DFT results

Experimentally, unstrained NiSi2 (Fm-3m) has a density of 4.828 g/cm³ (X-ray). We ran PBE on fluorite-type nickel disilicide (under biaxial strain of -1.5% in the (001) plane) and found that its density ρ is 4.776 g/cm³, its mean distance to the closest neighbouring atom is 2.350 Å, its minimum distance from Si to its nearest neighbors is 2.350 Å, its maximum distance from Si to its first-shell neighbors is 2.350 Å and its out-of-plane strain ε_⊥ for the (001) orientation is 2.084 %.